With r²SCAN+rVV10, we obtain for Re4InC14O14I3 (P-1, triclinic) a total magnetic moment per atom of 0.00 μB per atom. With r²SCAN+rVV10, we obtain for intermetallic LiAgGa2 (P4/mmm, tetragonal) a total magnetic moment per atom of 0.00 μB per atom.